1. Sn<sub>3</sub>SiO<sub>8</sub> (C2/m), neutral vacancy on the Sn sublattice (site 2 of 2), 36-atom cell, from the pure elements: DFT (PBEsol) (remark: doubtful: it includes the strain energy of another functional's geometry) ΔE<sub>f</sub> 10.2 eV